AlN, (Sc_Al + v_N) complex, charge -2, spin 1/2, about C1 symmetry, nucleus: N with 4 Al at 1.85 to 1.98 Å, 3.55 Å from the atom with the most spin; HSE06; ¹⁴N A-tensor eigenvalue of smallest magnitude: 20.8 MHz; ¹⁴N principal hyperfine coupling constant (middle by magnitude): 21.0 MHz; largest-magnitude principal value of the ¹⁴N hyperfine tensor: 27.1 MHz; core spin-polarisation contribution to the ¹⁴N Fermi contact term: -1.62 MHz
Ti(cyclo[CCHCHCHCH])Cp adsorbed on Si/Ti-terminated Ti5Si3(0001); r²SCAN+rVV10//rev-vdW-DF2 (remark: the same calculation in rev-vdW-DF2 missed its lab check; run without spin, with rev-vdW-DF2's change with spin added; the program warned about an electronic state; an adsorbate's ring lies on the surface, and has nearly left its metal); formation energy referenced to solid Ti and gas-phase CH₄ and H₂: 8.65 eV
[Ti(HPO₄)₂(OH)₂(H₂O)]²⁻ dissolved in water, distorted octahedral, singlet, ligand bound by 3 phosphoryl O, protonated at phosphoryl O ×2; ligand, in any protonation state: phosphate; B3LYP-D4/C-PCM with no outer waters; d(O–H) of the most positively charged hydrogen: 0.969 Å; zero-point energy (ZPE): 280.9 kJ mol⁻¹; coordination number of Ti: 6
In-Ga-Zn oxide (amorphous, 3:1:1 metal atomic ratio), Zn atom (bonded to 5 O at 1.95 to 2.34 Å), no defects, quench #6; HSE06 on r²SCAN geometries (remark: such values missed their lab check; a learned potential made the glass); C_Q(⁶⁷Zn): 22.0 MHz
amorphous In-Ga oxide (In:Ga = 1:2), O atom (bonded to 2 In and 2 Ga; 3.75 Å from the defect) at an O vacancy holding two H (charge +2; as one H on metal and a hydroxyl; the missing O was bonded to 2 In and 1 Ga; nearest metals Ga at 1.9 Å, In at 2.7 Å, Ga at 3.0 Å, Ga at 3.2 Å and In at 3.4 Å); HSE06 on r²SCAN geometries (remark: such values missed their lab check; a learned potential made the glass); ¹⁷O quadrupole coupling constant (C_Q): 3.40 MHz
a-SiO₂ with 4.1 F/nm², ligand transfer F* + SiCl3(CH3) → Cl* + SiFCl2(CH3), which hands Cl to a top Si atom (originally bonded to 3 O and 1 F), 1.45 nm² surface cell; ωB97M-V//r²SCAN+rVV10 with a CCSD(T) cluster correction (remark: not checked against measurements; one patch of a glass that a learned potential made; the surface is metastable, as it has a lower form); adsorption energy E_ads prior to reaction, with negative values for exothermic adsorption: -0.53 eV; overall reaction energy, separated reactants to separated products: 0.07 eV; energy of reaction from the isolated reactants to the adsorbed products, without desorption: -0.23 eV; energy to desorb the gaseous product: 0.30 eV
fully H-covered Si(110) (one terminal H per top Si), N atom (in F2HN, which has no bond to the surface; bonded to H and 2 F; donating an H bond to F) of reacted NF3 (split into F2HN (with H from the slab, with no bond to the surface) and F (on Si)), at a coverage of 0.80/nm²; PBEsol ΔSCF on r²SCAN+rVV10 geometries (remark: not checked against measurements; other products may be lower; less sure, as electrons probably drifted into a level that the hole pulls down; a charge-transfer final state, so the main line may lie higher); N 1s binding energy shift relative to N bonded to 3 F in gas-phase NF₃: -6.12 eV
polar orthorhombic HfO₂ (Pca2₁, No. 29), (C_O + Sc_Hf) complex, charge 0, spin 1/2, on the O site with 3 Hf at a mean 2.10 Å, about C1 symmetry, nucleus: Hf with 7 O at 2.03 to 2.25 Å, 4.64 Å from the atom with the most spin; DD-PBE0 on HSE06 geometries (remark: this charge is never the stable one; the electron may be partly the host's own); spin-up minus spin-down electron count in the atom's Voronoi cell: 0.004 electrons
thermal ALD of Rh on Rh(211) using sequential pulses of CpRh(cod), O₃ and H₂, doses: 10 Pa for 2 s then 100 Pa for 10 s then 100 Pa for 10 s, with 5 s purges, cod: 1,5-cyclooctadiene; a mean-field microkinetic model on optB88-vdW//rev-vdW-DF2 (worse than guessing on published processes) (remark: this model missed its lab check; every site acts as a step edge in the model; the precursor already loosens a ligand as it lands; the model has no sink for the precursor's carbon, so any that stays limits growth; saturation is unsure, as dense layers rebuild the surface; self-limited growth; the cycles swing, perhaps falsely, and their mean is taken); net Rh loading per cycle at T = 200 °C: 1.0 atoms/nm²
corundum (Al₂O₃), point defect Be_Al, q = +1, S = 1, approximate C1 symmetry; HSE06; integrated spin density summed over all Al sites: -0.04 electrons; integrated spin density summed over all Be sites: 0.00 electrons; integrated spin density summed over all O sites: 2.04 electrons
the gas-phase protolysis SiH(N(CH3)2)3 + HCOOH → Si(N(CH3)2)3(OCHO) + H2; ωB97M-V//ωB97X-D3(BJ); Eckart tunnelling correction κ for the highest-energy TS at 100 °C: 1.1; Eckart tunnelling correction κ for the highest-energy TS at 200 °C: 1.1; Eckart tunnelling correction κ for the highest-energy TS at 300 °C: 1; Eckart tunnelling correction κ for the highest-energy TS at 400 °C: 1
amorphous InGaO_x (In/Ga = 2/1), O atom (neighbours In at 2.08 Å (which has 5 O), In at 2.11 Å (5 O), In at 2.18 Å (6 O); 2.24 Å from the defect) at an O vacancy (charge +2; the missing O was bonded to 3 In; nearest metals In at 2.2 Å, In at 2.3 Å, In at 2.5 Å, In at 3.4 Å and In at 3.4 Å), 1 eV broadening, energies calibrated against the measured ZnO peak; r²SCAN with a full core hole (remark: not checked against measurements; a learned potential made the glass); O K-edge σ_abs at peak 1 of 3: 1.21 Mb; cross section at the 2nd of 3 maxima in the O K-edge NEXAFS: 0.69 Mb; peak absorption cross section σ_peak at the oxygen K edge (3rd peak out of 3): 0.57 Mb
elementary step CH₂C(CH)CH₂* → CH₂C(C)CH₂* + H* at the Al/Ru-terminated (110) surface of RuAl; r²SCAN+rVV10//rev-vdW-DF2 (remark: not checked against measurements; the slab's lower magnetic state isn't used); reaction energy at infinite separation of the adsorbed species: -0.12 eV
N₂H₄ on Mo(321) with 6.3 preadsorbed Br atoms per nm², surface cell area 1.11 nm²; rev-vdW-DF2; Bader net charge Q_ads: 0.09 e; Δφ on adsorption: -0.33 eV; highest harmonic vibrational frequency of the adsorbate: 3339 cm⁻¹
Mg-Si co-doped h-BN-like GaN (16.7% Mg, 16.7% Si of cation sites), constrained to be planar, lattice-matched in plane to wurtzite (0001), biaxially strained by 0%, one SQS supercell (Ga₃₂Mg₈Si₈N₄₈); r²SCAN+rVV10; effective coordination number (ECN) of N: 3.2; average bond length of N: 1.835 Å
AlN in the sodium chloride structure with Ti occupying 8.33% of the cation positions and C occupying 8.33% of the anion positions, zero external stress, random alloy modelled by one Al₄₄Ti₄C₄N₄₄ SQS; r²SCAN+rVV10; effective coordination number (ECN) of C: 5.9; average bond length of C: 2.038 Å